DFT results

Task: estimate the WC result for tetragonal Pt4Zr3Sb4 [I-42m].
Answer: calculated bandgap energy 0.9 eV

Q: What does DFT (r2SCAN) give for hexagonal Fr6Se2IBr [P-6m2] (-2% biaxial strain in the (0001) plane)?
A: The energy relative to the unstrained structure is 2.245 meV atom⁻¹ and the ⟨σ∥⟩ (tension positive) is -0.314 GPa.

Task: estimate the SevenNet-l3i5 (machine-learned potential) result for trigonal La2SeSHF [P3m1] (1 + 1 superlattice).
Answer: bulk modulus 76 GPa

Q: What does HISS give for cubic Au3Al [Pm-3m]?
A: The calculated bandgap energy is 0.0 eV.

Q: What does DFT (PBEsol) give for AgCuAl2Te4 [I-42m]?
A: The elastic stiffness constant C13 is 45.12 GPa, the elastic stiffness constant C33 is 71.53 GPa, the elastic stiffness constant C44 is 27.56 GPa, the isotropic Poisson ratio (VRH) is 0.332, the longitudinal wave velocity of the polycrystalline aggregate is 3.894 km s⁻¹ and the transverse elastic wave velocity in the polycrystal is 1.953 km s⁻¹.

Task: estimate the PET-OMat-S (machine-learned potential) result for rhombohedral PdCoGe4 [R-3m] (-2% biaxial strain in the (0001) plane).
Answer: volume per atom 17 A^3/atom

Task: estimate the rMS-RPBEl result for orthorhombic Al4Re3MnY2C2 [Fmmm].
Answer: DOS near EF (about ±0.4 eV) 0.499 states/eV per atom, spin polarization near the Fermi level -2.49 % and maximum site-projected spin moment 2.022 Bohr magnetons

Q: What does r2SCAN+SOC give for orthorhombic InKS [Cmcm] (remark: doubtful: it includes the strain energy of another functional's geometry)?
A: The ΔHf is -1.0 eV atom⁻¹.

Q: What does TPSS give for monoclinic NbMnSc2O7 [Cm]?
A: The maximum site-projected spin moment is 3.458 Bohr magnetons.

Measurements on unstrained In0.5Ga0.5P (CuPt-ordered, R3m) find a band gap of 1.85 eV (298 K, ordered alloy, smallest gap observed).
Task: estimate the hybrid DFT (HSE06) result for CuPt-type In0.5Ga0.5P (+3% biaxial strain in the (10-10) plane, other dimensions held).
Answer: calculated Eg (direct) 1.073 eV

Task: estimate the N12 result for Sc4SbTe4 [C2/m].
Answer: calculated bandgap energy 0.0 eV

Task: estimate the TM result for monoclinic AuNaS2 [C2/m].
Answer: ΔHf -0.5 eV atom⁻¹